DFT results

Formula  Symmetry  Theory  Remark  Result
AuPd<sub>2</sub>Sn<sub>6</sub>  Immm  r²SCAN  -  rigidity modulus 16.6 GPa; Young's modulus of elasticity 46.8 GPa
AsDy<sub>5</sub>Ge<sub>3</sub>  P6<sub>3</sub>/mcm  GGA-PBE  4f moments left out  net spin moment 0.00 μ_B/atom
Re2Co21B6  Fm-3m  r²SCAN  -  density 9.95 g cm⁻³; decomposition energy (negative if stable) 34 meV atom⁻¹; cohesive energy E<sub>c</sub> 5.32 eV atom⁻¹; D(E<sub>F</sub>) 0.95 per eV per atom
TiCuAl2  P4/mmm  r²SCAN  -  volume 14.4 Å^3/atom